Calculated properties

| Compound | Symmetry | System | observed | Method | Remark | Result |
|---|---|---|---|---|---|---|
| orthorhombic Pt-Ni compound Pt3Ni4 | Immm, #71 | - | - | GGA-PBEsol | - | polycrystalline longitudinal sound velocity 4.992 km s⁻¹; shear sound speed (polycrystalline) 2.581 km s⁻¹; θD^el 370.4 K |
| monoclinic potassium tin telluride (K2Sn3Te5) | C2/m, #12 | (100) slab, 20.4 Å film | - | SCAN | - | electron affinity 3.76 eV |
| A15 Nb3Al | Pm-3n | - | - | r2SCAN+rVV10 | - | density of states within about 0.4 eV of the Fermi energy 1.182 states/eV per atom |
| VMoC | P3m1 | neutral V vacancy, 27-atom cell | - | HSE | - | density of states within about 0.4 eV of the Fermi energy 0.424 states/eV per atom |
| orthorhombic Pd-In compound Pd2In(010) | Pnma, #62 | 8.4 Å film | - | MS-B86bl | doubtful: it includes the strain energy of another functional's geometry | surface formation energy 1.28 J m⁻² |
| Ta2NbVN4 | P-6m2 | (11-20) surface, 5.8 Å film | - | SevenNet-0 (machine-learned potential) | - | surface formation energy 1.85 J m⁻² |
| Rb2PtAs2 | Cmcm | (100) surface, 9.9 Å film | - | HLE16 | - | work function φ 2.73 eV |
| monoclinic calcium aluminum oxide (CaAl2O4) | P21/m, #11 | Te_Ca defect, 1 in 4 | - | HSE | - | calculated largest eigenvalue gap in the neighborhood of the Fermi level 3.443 eV; calculated energy of the lowest unoccupied state relative to the highest occupied state 3.443 eV |
| Ga3Al3AsSb5 | P3m1 | neutral Ga-on-Sb antisite (site 1 of 5), 36-atom cell, from the pure elements | - | PET-OMat-S+D3(BJ) (machine-learned potential) | - | E_form 1.22 eV |
| TiTaNb2Co8 | P-4m2 | neutral Ta-on-Nb antisite, 24-atom cell, from the pure elements | - | BEEF-vdW | doubtful: it includes the strain energy of another functional's geometry | E_form -0.18 eV |
| SiO2 | P6222 | - | SiO2 (phase not stated): formation enthalpy -908.3 kJ/mol (298 K) | MACE-MPA-0+D3(BJ) (machine-learned potential) | - | heat of formation -2.99 eV per atom |
| monoclinic Co-Pt-Ni-Al compound CoPtNi3Al3 | Pm, #6 | neutral Va_Al defect (site 2 of 3), 24-atom cell, from the pure elements | - | PET-OMat-S (machine-learned potential) | - | E_form 2.85 eV |
| hexagonal Ta-W compound TaW2 | P63/mmc, #194 | - | - | GGA-PBEsol | - | cell volume per atom 17.1 Å³/atom |
| rhombohedral LiNi2IO6 | R3, #146 | - | - | GGA-PBEsol | - | a 5.077 angstrom; lattice parameter c 13.83 angstrom |
| tetragonal Nb-Mo compound NbMo2(110) | I4/mmm, #139 | 11.2 Å film | - | GGA-PBEsol | - | surface formation energy 2.96 J m⁻² |
| rhombohedral lithium lanthanum iron oxide (LiLa2FeO6) | R-3, #148 | Ru_Li defect, 1 in 4 | - | HSE03 | not the ground state; doubtful | calculated largest eigenvalue gap in the neighborhood of the Fermi level 1.878 eV |